Calculated properties

We ran r²SCAN+rVV10 on Cs<sub>2</sub>Rb<sub>3</sub>SnP<sub>3</sub> [P2<sub>1</sub>/c, #14] (temperature: 300) and found that its maximum directional lattice thermal conductivity at 300 K from the Boltzmann transport equation with r2SCAN is 0.42 W/m·K, its isotropic average of the lattice thermal conductivity tensor at 300 K without isotopic disorder (phonon Boltzmann equation, r2SCAN meta-GGA) is 0.39 W/m·K, its relative weight of four-phonon processes in the scattering of heat-conducting phonons at 300 K (r2SCAN Boltzmann transport) is 11.4 %, its Λ at κ<sub>cum</sub>/κ<sub>L</sub> = 0.5 (r2SCAN phonon BTE, 300 K) is 18.0 nm, its a-axis lattice thermal conductivity at 300 K (r2SCAN, phonon BTE) is 0.41 W/m·K and its phonon thermal conductivity along b at 300 K from r²SCAN Boltzmann transport calculations is 0.38 W/m·K.
When TaW6 [R-3m] is calculated with r²SCAN+D4, with independent particles, the imaginary refractive index k of the film at 365 nm is 2.86 and the index of refraction of the film at 365 nm is 3.20.
When RaPo [P6<sub>3</sub>/mmc, #194] is calculated with r2SCAN meta-GGA, the incompressibility is 25 GPa.
We ran r²SCANh on anti-Ruddlesden-Popper Sr4Sb2O [I4/mmm] (remark: without LO-TO splitting) and found that its highest optical phonon frequency at Γ is 301 1/cm.